First-principles data

Within rev-vdW-DF2, interstitial O in the subsurface of ferromagnetic Ni(111) (weakest-bound of 2 O_ads per cell (4.2 nm⁻²) taken to its lowest-energy O_sub site ≤ 2.15 Å deep, the rest remaining O_ads) is found to have a height of the oxygen atom over the uppermost atoms of the pristine surface of -0.65 Å, a d_min(O–Ni) of 1.83 Å, a nearest-neighbor O–O distance between this atom and the rest of the layer of 4.69 Å, a QTAIM charge of O of -0.97 e and a change in slab magnetic moment Δμ of -0.9 Bohr magnetons. subsurface interstitial O under the Sc-terminated ScSi(010) surface (axes c < a < b, 1.7 O atoms/nm², most stable site 2.15 to 4.3 Å deep) was studied in rev-vdW-DF2 (remark: run without spin, though it may be magnetic), where its height of the oxygen atom over the uppermost atoms of the pristine surface equals -3.89 Å, its d_min(O–Sc) equals 2.12 Å, its d_min(O–Si) equals 2.51 Å and its QTAIM charge of O equals -1.34 e.